{"formula": "Ca4Fe9O17", "sg": "C2, #5", "case": "(110) facet, 2 O termination above 2 Fe", "xc": "DFT-r2SCAN", "work function [eV]": 4.74}